* GaP, complex formed by nitrogen at the phosphorus position and a hydrogen interstitial defect, charge state -1, C_2v symmetry: HSE06 at r²SCAN's lattice (remark: the cell may be too small) H–Ga separation averaged over 2 neighbours of the defect's hydrogen atom (64-site supercell, single-k-point sampling) 1.785 Å, N–Ga separation averaged over 2 neighbours of the defect's nitrogen atom (64-site supercell, single-k-point sampling) 1.992 Å
* β-Ga2O3 (C2/m), Zr on Ga's site next to interstitial H, charge 0, at a 6-fold site of Ga, Cs symmetry: HSE06 at r²SCAN's lattice H–Ga separation averaged over 2 neighbours of the defect's hydrogen atom (80-site supercell, single-k-point sampling) 1.851 Å